Computed values

In2GaAlS6 in R3, R3 order with 88% unlike pairs by PBE+D2 (remark: doubtful: it includes the strain energy of another functional's geometry) => energy per atom referenced to the R3-ordered phase with 25% unlike pairs 18.99 meV/atom